crystal & space group & functional & remark & GeO2–TiO2 mixing energy (P3121 endmembers as reference) [meV/atom] \\
\hline
monoclinic TiGe2O6 & C2, no. 5 & HSE06 & doubtful: it includes the strain energy of another functional's geometry & -3.448 \\